1. rhombohedral GaIn2As3 (#146), aluminum-on-gallium substitution (AlGa) (site 1 of 2), 1 in every 4 substituted: r2SCAN meta-GGA substitution energy -0.4 eV
2. monoclinic Mo2CaO6 (#12): PBEsol+DMFT largest lasting moment of a d shell in the paramagnet 0.856 μB, largest instantaneous moment of a d shell 1.657 μB
3. tetragonal Hf5N4 (#87), (100)-oriented surface, 10.6 Å slab: BEEF-vdW computed band gap 0.0 eV
4. orthorhombic Ga6VTi5 (#71), (001)-oriented surface, 5.8 Å slab: r2SCAN meta-GGA mean distance to the nearest neighbour 2.748 Å, distance between the film's outermost nuclei 3.974 Å, shortest distance between two atoms 2.693 Å
5. orthorhombic PdF4 (#64), 2D sheet, layer count 3: rVV10 cleavage energy 0.3 J/m²
6. rhombohedral SnCd4S3Te2 (#160): r2SCAN meta-GGA volume 24 Å³ per atom
7. monoclinic PtSnVSe6 (#8), 2D sheet, layer count 2: r2SCAN+D3(BJ) largest spin moment on one atom 1.363 μB
8. monoclinic Cr2NiS4 (#12), (001)-oriented surface, 15.4 Å slab: PBEsol+DMFT largest lasting moment of a d shell in the paramagnet 2.769 μB, largest instantaneous moment of a d shell 3.084 μB